First-principles data

Measurements on PbClF (tetragonal, P4/nmm) find a formation enthalpy of -534 kJ/mol, or -1.84 eV/atom. At the r2SCAN+rVV10 level, PbClF (lead fluorochloride) in P-62m shows an energy of formation of -2.00 eV per atom.

According to r2SCAN+rVV10, Rb₃Zr₄Se₈ in R3m has an energy of formation of -1.59 eV per atom.

Experiment gives LuIr (Pm-3m) a formation enthalpy of -171 kJ/mol, or -0.886 eV/atom (298 K, high temperature calorimetry). According to r2SCAN+rVV10, LuIr in Cmcm (no spin) has an energy of formation of -0.82 eV per atom.

According to r2SCAN, CsNb₂O₅F in Cc has an energy of formation of -2.92 eV per atom.

According to r2SCAN+rVV10, Li₃HgBi₂ in P4/mmm has an energy of formation of -0.39 eV per atom.

At the rev-vdW-DF2 level, RbIBr2 in R-3m shows an energy of formation of -0.95 eV per atom.

At the r2SCAN+rVV10 level, Y₃ThIrI₅ in Cm shows an energy of formation of -1.30 eV per atom.

According to r2SCAN, SrZn₂Al₂ in I4/mmm has an energy of formation of -0.33 eV per atom.

At the r2SCAN level, BaIr₂B₂ in I4/mmm shows an energy of formation of -0.60 eV per atom.

According to HSE06+D3, Hg₃HfCl₆ in C2/m has an energy of formation of -1.31 eV per atom.

According to r2SCAN+rVV10, Cd₂Br₅(CN) in Cm has an energy of formation of -0.34 eV per atom.

According to r2SCAN, ReTcZn in P-3m1 (no spin) has an energy of formation of -0.03 eV per atom.